DFT results

MACE-MPA-0 (machine-learned potential) run on V4CrFe3 (C2) finished: Hill-averaged shear modulus G_H = 73.98 GPa, modulus of elasticity (Hill average) = 195.8 GPa, maximum zone-centre phonon frequency ω_max of the modelled cell = 255.2 cm-1, Poisson's ratio from the Hill-averaged bulk and shear moduli = 0.324, aggregate compressional wave velocity V_P = 6.269 km s⁻¹, polycrystalline shear wave velocity = 3.201 km s⁻¹
PET-MAD-S 1.6 (machine-learned potential) run on Nb2Ti2CN2 (Imm2) finished: Hill-averaged shear modulus G_H = 128.8 GPa, modulus of elasticity (Hill average) = 326.2 GPa, Poisson's ratio from the Hill-averaged bulk and shear moduli = 0.266, aggregate compressional wave velocity V_P = 7.842 km s⁻¹, polycrystalline shear wave velocity = 4.427 km s⁻¹, Debye temperature from elastic constants = 647.5 K
MACE-MPA-0 (machine-learned potential) run on SrPbSn2O6 (Imm2) finished: Hill-averaged shear modulus G_H = 64.35 GPa, modulus of elasticity (Hill average) = 166.1 GPa, Poisson's ratio from the Hill-averaged bulk and shear moduli = 0.291, aggregate compressional wave velocity V_P = 5.392 km s⁻¹, polycrystalline shear wave velocity = 2.928 km s⁻¹, Debye temperature from elastic constants = 404.5 K
GGA-PBEsol run on CsRbPtH2 (R3m) finished: Hill-averaged shear modulus G_H = 4.90 GPa, modulus of elasticity (Hill average) = 13.16 GPa, c11 = 21.92 GPa, c12 = 12.71 GPa, c13 = 8.50 GPa
MACE-MPA-0 (machine-learned potential) run on IrCu2Al (F-43m) finished: Hill-averaged shear modulus G_H = 38.75 GPa, modulus of elasticity (Hill average) = 108.4 GPa, c11 = 185.7 GPa, c12 = 175.1 GPa, c44 = 105.2 GPa, Poisson's ratio from the Hill-averaged bulk and shear moduli = 0.399
PET-OMAD-S (machine-learned potential) run on BaTl2Te4 (Cccm) finished: Hill-averaged shear modulus G_H = 9.83 GPa, modulus of elasticity (Hill average) = 25.59 GPa, Poisson's ratio from the Hill-averaged bulk and shear moduli = 0.301, aggregate compressional wave velocity V_P = 2.262 km s⁻¹, polycrystalline shear wave velocity = 1.206 km s⁻¹, Debye temperature from elastic constants = 120.3 K
SevenNet-l3i5 (machine-learned potential) run on ordered Cs0.25Rb0.75Sr0.5Ca0.5As (Fmm2) finished: Hill-averaged shear modulus G_H = 5.60 GPa, modulus of elasticity (Hill average) = 15.02 GPa, maximum zone-centre phonon frequency ω_max of the modelled cell = 189.8 cm-1, mixing enthalpy with respect to P-4m2 Rb2SrCaAs2 and P-4m2 Cs2SrCaAs2 = 1.391 meV/atom, Poisson's ratio from the Hill-averaged bulk and shear moduli = 0.342, aggregate compressional wave velocity V_P = 2.635 km s⁻¹
MACE-MPA-0 (machine-learned potential) run on Ta5TiC3 (P3m1) finished: Hill-averaged shear modulus G_H = 107.9 GPa, modulus of elasticity (Hill average) = 284.1 GPa, c11 = 453.5 GPa, c12 = 156.9 GPa, c13 = 160.2 GPa, c33 = 469.1 GPa
SevenNet-l3i5 (machine-learned potential) run on SrMgInAl2 (Imm2) finished: Hill-averaged shear modulus G_H = 16.63 GPa, modulus of elasticity (Hill average) = 44.04 GPa, Poisson's ratio from the Hill-averaged bulk and shear moduli = 0.324, aggregate compressional wave velocity V_P = 4.144 km s⁻¹, polycrystalline shear wave velocity = 2.115 km s⁻¹, Debye temperature from elastic constants = 241.0 K
MACE-MPA-0 (machine-learned potential) run on ZrCdIn2 (P4/mmm) finished: Hill-averaged shear modulus G_H = 40.87 GPa, modulus of elasticity (Hill average) = 104.7 GPa, c11 = 112.0 GPa, c12 = 56.91 GPa, c13 = 63.42 GPa, c33 = 129.7 GPa
PET-MAD-S 1.6+D3(BJ) (machine-learned potential) run on ordered Ca2AuAs0.5P0.5 (P2/m) finished: Hill-averaged shear modulus G_H = 23.66 GPa, modulus of elasticity (Hill average) = 59.11 GPa, Poisson's ratio from the Hill-averaged bulk and shear moduli = 0.249, aggregate compressional wave velocity V_P = 3.704 km s⁻¹, polycrystalline shear wave velocity = 2.140 km s⁻¹, Debye temperature from elastic constants = 237.2 K
MACE-MPA-0 (machine-learned potential) run on SrPbAlNbO6 (F-43m) finished: Hill-averaged shear modulus G_H = 87.62 GPa, modulus of elasticity (Hill average) = 222.6 GPa, maximum zone-centre phonon frequency ω_max of the modelled cell = 766.0 cm-1, Poisson's ratio from the Hill-averaged bulk and shear moduli = 0.270, aggregate compressional wave velocity V_P = 6.388 km s⁻¹, polycrystalline shear wave velocity = 3.584 km s⁻¹
GGA-PBEsol run on ordered Cs0.5K0.5Se0.5S0.5 (P3m1) finished: Hill-averaged shear modulus G_H = 8.10 GPa, modulus of elasticity (Hill average) = 20.86 GPa, c11 = 30.36 GPa, c12 = 16.78 GPa, c13 = 10.00 GPa
PET-OMAD-S (machine-learned potential) run on Hf2RhCu (P4/mmm) finished: Hill-averaged shear modulus G_H = 26.29 GPa, modulus of elasticity (Hill average) = 74.38 GPa, c11 = 159.4 GPa, c12 = 151.2 GPa, c13 = 123.7 GPa, c33 = 186.2 GPa
GGA-PBEsol run on Pb2MgSn3Se6 (C2/m) finished: Hill-averaged shear modulus G_H = 27.53 GPa, modulus of elasticity (Hill average) = 70.21 GPa, Poisson's ratio from the Hill-averaged bulk and shear moduli = 0.275, aggregate compressional wave velocity V_P = 3.647 km s⁻¹, polycrystalline shear wave velocity = 2.032 km s⁻¹
GGA-PBEsol run on ordered NaAl0.5Ga0.5S2 (I-42m) finished: Hill-averaged shear modulus G_H = 18.86 GPa, modulus of elasticity (Hill average) = 48.28 GPa, c11 = 49.51 GPa, c12 = 31.74 GPa, c13 = 11.08 GPa
GGA-PBEsol run on Sr2YFeO6 (Fm-3m) (remark: not the ground state) finished: Hill-averaged shear modulus G_H = 62.27 GPa, modulus of elasticity (Hill average) = 164.6 GPa, c11 = 288.8 GPa, c12 = 85.97 GPa, c44 = 44.44 GPa, largest on-site spin moment = 2.266 μB
PET-MAD-S 1.6 (machine-learned potential) run on IrPd7 (Fm-3m) finished: Hill-averaged shear modulus G_H = 64.85 GPa, modulus of elasticity (Hill average) = 176.3 GPa, c11 = 257.4 GPa, c12 = 185.0 GPa, c44 = 95.77 GPa, Poisson's ratio from the Hill-averaged bulk and shear moduli = 0.359
SevenNet-0 (machine-learned potential) run on Mg2PtAl (P6_3/mmc) finished: Hill-averaged shear modulus G_H = 34.16 GPa, modulus of elasticity (Hill average) = 91.64 GPa, c11 = 145.5 GPa, c12 = 90.28 GPa, c13 = 60.28 GPa, c33 = 156.1 GPa
PET-MAD-S 1.6+D3(BJ) (machine-learned potential) run on Sr2H4Se3S (Cm) finished: Hill-averaged shear modulus G_H = 7.48 GPa, modulus of elasticity (Hill average) = 19.48 GPa, maximum zone-centre phonon frequency ω_max of the modelled cell = 2717 cm-1, mixing enthalpy with respect to P-3m1 SrH2S2 and P-3m1 SrH2Se2 = 1.464 meV/atom, Poisson's ratio from the Hill-averaged bulk and shear moduli = 0.303
PET-OMat-S (machine-learned potential) run on Y2Ti2GeSi (P4mm) finished: Hill-averaged shear modulus G_H = 46.45 GPa, modulus of elasticity (Hill average) = 117.4 GPa, c11 = 133.1 GPa, c12 = 78.72 GPa, c13 = 47.10 GPa, c33 = 137.4 GPa
GGA-PBEsol run on Ba3HgN2O (P4/mmm) finished: Hill-averaged shear modulus G_H = 31.94 GPa, modulus of elasticity (Hill average) = 81.78 GPa, c11 = 92.48 GPa, c12 = 35.16 GPa, c13 = 37.38 GPa, c33 = 175.8 GPa
GGA-PBEsol run on ordered Sr0.75Ca0.25Cl2 (I4/mmm) finished: Hill-averaged shear modulus G_H = 14.33 GPa, modulus of elasticity (Hill average) = 38.33 GPa, c11 = 77.68 GPa, c12 = 20.27 GPa, c13 = 20.18 GPa
PET-OMAD-S (machine-learned potential) run on ordered Ba0.5Sr0.5Ru2GeAs0.5P0.5 (Amm2) finished: Hill-averaged shear modulus G_H = 56.17 GPa, modulus of elasticity (Hill average) = 137.0 GPa, maximum zone-centre phonon frequency ω_max of the modelled cell = 379.0 cm-1, mixing enthalpy with respect to Amm2 Sr2Ru4Ge2AsP and Amm2 Ba2Ru4Ge2AsP = 11.58 meV/atom, Poisson's ratio from the Hill-averaged bulk and shear moduli = 0.220, aggregate compressional wave velocity V_P = 4.526 km s⁻¹
GGA-PBEsol run on NbAsP (C2/m) finished: Hill-averaged shear modulus G_H = 99.09 GPa, modulus of elasticity (Hill average) = 243.4 GPa, Poisson's ratio from the Hill-averaged bulk and shear moduli = 0.228, aggregate compressional wave velocity V_P = 6.545 km s⁻¹, polycrystalline shear wave velocity = 3.885 km s⁻¹, Debye temperature from elastic constants = 500.5 K
MACE-MPA-0 (machine-learned potential) run on K2ScRuO6 (Amm2) finished: Hill-averaged shear modulus G_H = 23.29 GPa, modulus of elasticity (Hill average) = 59.27 GPa, Poisson's ratio from the Hill-averaged bulk and shear moduli = 0.272, aggregate compressional wave velocity V_P = 4.785 km s⁻¹, polycrystalline shear wave velocity = 2.677 km s⁻¹, Debye temperature from elastic constants = 349.5 K
SevenNet-0 (machine-learned potential) run on ordered La3P2Se0.5S0.5 (C2/m) finished: Hill-averaged shear modulus G_H = 29.89 GPa, modulus of elasticity (Hill average) = 78.60 GPa, maximum zone-centre phonon frequency ω_max of the modelled cell = 270.0 cm-1, mixing enthalpy with respect to P-3m1 La3P2S and P-3m1 La3P2Se = 2.487 meV/atom, Poisson's ratio from the Hill-averaged bulk and shear moduli = 0.315, aggregate compressional wave velocity V_P = 4.545 km s⁻¹
PET-MAD-S 1.6 (machine-learned potential) run on Au3Cu2Ag (C2/m) finished: Hill-averaged shear modulus G_H = 29.17 GPa, modulus of elasticity (Hill average) = 80.99 GPa, maximum zone-centre phonon frequency ω_max of the modelled cell = 179.3 cm-1, Poisson's ratio from the Hill-averaged bulk and shear moduli = 0.388, aggregate compressional wave velocity V_P = 3.310 km s⁻¹, polycrystalline shear wave velocity = 1.414 km s⁻¹
PET-OMat-S (machine-learned potential) run on Na2CaMgAs2 (P-4m2) finished: Hill-averaged shear modulus G_H = 9.83 GPa, modulus of elasticity (Hill average) = 26.29 GPa, c11 = 53.28 GPa, c12 = 6.41 GPa, c13 = 18.02 GPa, c33 = 52.32 GPa
PET-MAD-S 1.6 (machine-learned potential) run on KPbSeI (R3m) finished: Hill-averaged shear modulus G_H = 12.48 GPa, modulus of elasticity (Hill average) = 31.87 GPa, c11 = 40.08 GPa, c12 = 13.96 GPa, c13 = 17.28 GPa, c33 = 36.62 GPa
rVV10+SOC run on ordered In0.25Ga0.75P0.25Sb0.75 (P3m1) finished: Hill-averaged shear modulus G_H = 24.36 GPa, modulus of elasticity (Hill average) = 61.82 GPa, c11 = 77.33 GPa, c12 = 29.23 GPa, c13 = 21.83 GPa, c33 = 101.8 GPa
PET-MAD-S 1.6 (machine-learned potential) run on LuAlWO6 (P312) finished: Hill-averaged shear modulus G_H = 86.79 GPa, modulus of elasticity (Hill average) = 222.3 GPa, c11 = 333.1 GPa, c12 = 133.0 GPa, c13 = 107.0 GPa, c33 = 210.6 GPa